First-principles data

With DFT (r2SCAN), we obtain for Sc3Pt2Zn3 (P-62m) a C_abs/V of a small sphere in water (400–700 nm) of 21 μm²/μm³ and a C_abs/V of a small sphere in water (700–1350 nm) of 5.1 μm²/μm³.

With DFT (r2SCAN), we obtain for ZrPt4In (Cmcm) a C_abs/V of a small sphere in water (400–700 nm) of 9.5 μm²/μm³ and a C_abs/V of a small sphere in water (700–1350 nm) of 3.5 μm²/μm³.